Calculated properties

Al3La5O18Ti3 (C2/m)
functional: HSE06
calculated direct gap E_g^dir: 4.28 eV
density: 5.96 g cm⁻³
ΔE vs. competing phases: 27 meV/atom